Simulation summary

Crystal; Space group; Case; Functional; Remark; Hole effective mass m_h* harmonically averaged over directions [mₑ]
CuInBr4; C2/m; on the lattice of CuGaBr4; PBE+D3(BJ); doubtful; 1.592